Computed values

With HSE06, we obtain for CsU(PO4)2 (No. 12) a calculated band gap of 4.1 eV.
Calculations on GeSi2As4 (No. 121) with HSE06 yield a calculated band gap of 0.6 eV.
Calculations on Sc3AsTe2 (C2/c) with HSE06 yield a calculated band gap of 0.0 eV.
With HSE06, we obtain for SrS3 (No. 41) a calculated band gap of 2.0 eV.
With r²SCAN+U, we obtain for Ra2Fe(HP2O7)(P2O7) (No. 1) a calculated band gap of 3.0 eV.
Calculations on Ra2CoReO6 (No. 225) with HSE06 yield a calculated band gap of 1.2 eV.
With HSE06, we obtain for MnTi5Te10 (No. 2) a calculated band gap of 0.0 eV.
With HSE06, we obtain for Hf2N2Se (No. 164) a calculated band gap of 1.4 eV.
With HSE06, we obtain for Ca2ScPaN4 (No. 10) a calculated band gap of 2.1 eV.
Calculations on Gd2O2BrCl (No. 99) with HSE06 yield a calculated band gap of 6.0 eV.
With HSE06, we obtain for Li5Ni3Co2O10 (No. 2) a calculated band gap of 1.4 eV.
With HSE06, we obtain for orthorhombic KMnF3 (No. 62) a calculated band gap of 5.2 eV.
Calculations on CsGdZnSe3 (Cmcm) with HSE06 yield a calculated band gap of 3.0 eV.
Calculations on Ti3C2S (No. 194) with r²SCAN yield a calculated band gap of 0.0 eV.
Calculations on Ni2ZrSi (No. 63) with HSE06 yield a calculated band gap of 0.0 eV.
With r²SCAN, we obtain for LiMnUS4 (No. 74) a calculated band gap of 0.0 eV.
With r²SCAN, we obtain for Mg2NCl (No. 166) a calculated band gap of 3.1 eV.
Calculations on Ag2MnTe3 (C2/c) with HSE06 yield a calculated band gap of 0.0 eV.
With HSE06, we obtain for Tl3Sm2HoTe6 (No. 12) (remark: 4f levels left out) a calculated band gap of 0.9 eV.
With HSE06, we obtain for Ti2PdPtSn2 (Pm) a calculated band gap of 0.9 eV.
Calculations on Li2CaTa2O7 (No. 63) with HSE06 yield a calculated band gap of 4.1 eV.
With HSE06, we obtain for RbNp(PO4)2 (P-3) a calculated band gap of 3.1 eV.
Calculations on NaLiPdF6 (P42nm) with HSE06 yield a calculated band gap of 4.3 eV.
Calculations on Na2MgMoO4 (No. 10) with HSE06 yield a calculated band gap of 1.5 eV.
Calculations on C3H4N4 (No. 2) with r²SCAN+rVV10 yield a calculated band gap of 2.4 eV.
With HSE06, we obtain for Ba3OS2 (No. 164) a calculated band gap of 3.1 eV.
Calculations on CaCoTe2O8 (No. 65) with HSE06 yield a calculated band gap of 2.0 eV.
With HSE06, we obtain for InAsS3 (No. 36) a calculated band gap of 1.5 eV.
Calculations on C12H11NO7 (No. 2) with r²SCAN+rVV10 yield a calculated band gap of 2.8 eV.
Calculations on CsNiRuCl6 (P312) with r²SCAN+U+rVV10 yield a calculated band gap of 0.6 eV.
Calculations on K2FeF5 (No. 62) with r²SCAN+U yield a calculated band gap of 3.9 eV.
Calculations on Sr2Pt5Ga4 (No. 69) with r²SCAN yield a calculated band gap of 0.0 eV.